First-principles data

HSE run on Mn2Ge, (10-10) film, about 14 Å thick finished: net magnetization = 2.36 μ_B/atom
HSE12 run on (100) FeCu8 surface (space group I4/mmm, #139), slab thickness = 7.6 Å (remark: not the ground state) finished: net magnetization = 0.42 μ_B/atom
GGA-PBEsol run on Co3AuSn2 (space group P-3m1), (10-10) surface, 14.9 Å film finished: net magnetization = 0.37 μ_B/atom
r²SCAN run on NiCu2Al2, (0001) film, about 10 Å thick (on the ordered crystal's own axes), with Mg for the outermost Al finished: net magnetization = 0.03 μ_B/atom
r²SCAN run on PtRh4Ni3 (space group Pmm2) finished: net magnetization = 0.65 μ_B/atom
r²SCAN run on DyVO4 (space group I41/a), (001) surface, 5.6 Å film (remark: doubtful: the cell isn't fully relaxed) finished: net magnetization = 0.83 μ_B/atom
GGA-PBEsol run on awaruite (Ni3Fe), (311) surface, slab thickness = 6.3 Å finished: net magnetization = 1.22 μ_B/atom
GGA-PBEsol run on Fe3Co6Ni2Pd4 (space group Cm, #8) finished: net magnetization = 1.39 μ_B/atom
r²SCAN run on Fe2Co3Ge (space group P-3m1), (10-10) surface, 3.4 Å film finished: net magnetization = 1.83 μ_B/atom
r2SCAN+SOC run on Ta4Co3Ru5Al4 (space group P-43m, #215) finished: net magnetization = 0.19 μ_B/atom
GGA-PBEsol run on Pd2Ni (space group I4/mmm, #139) finished: net magnetization = 0.51 μ_B/atom
optB88-vdW run on (10-11) RhCo4 surface (space group R-3m, #166), slab thickness = 4.4 Å finished: net magnetization = 1.56 μ_B/atom
r2SCAN+rVV10 run on RuCo6 (space group R-3), (10-11) surface, 4.1 Å film finished: net magnetization = 1.92 μ_B/atom
HSE run on CuZn2P2O8 (space group P-1), (001) surface, 12.3 Å film finished: net magnetization = 0.08 μ_B/atom
r²SCAN run on (110) Fe5Pt4Ni surface (space group Pmmm, #47), slab thickness = 4.3 Å finished: net magnetization = 1.87 μ_B/atom
r²SCAN run on TbB6 (space group Pm-3m, #221) finished: net magnetization = 0.82 μ_B/atom